DFT results

monoclinic La$_2$NiGeO$_6$ (No. 14), (112) face, against: GaAs
functional: band alignment (HSE06, as a correction to r2SCAN+U)
barrier for electrons from GaAs by HSE06: 1.89 eV
barrier for holes from GaAs by HSE06: 1.51 eV
limiting barrier from GaAs by HSE06 at the most stable face: 1.51 eV

orthorhombic Ho$_2$MgGeO$_6$ (No. 29), (100) face
functional: band alignment (HSE06, as a correction to r2SCAN)
remark: about 0.4 eV more on a face of like energy; 4f levels left out
barrier for electrons from GaAs by HSE06: 1.61 eV